Formula  System  Method  Remark  Migration barrier into a neighboring W vacancy [eV]
Ti_W in a-W$_{50}$Si$_{20}$N$_{30}$  mean over sites  r2SCAN meta-GGA  not checked against measurements; a learned potential made the glass; some hops don't start from their lowest state; some hops end in hardly any well; sites were chosen for an easy hop of the host's atom  1.06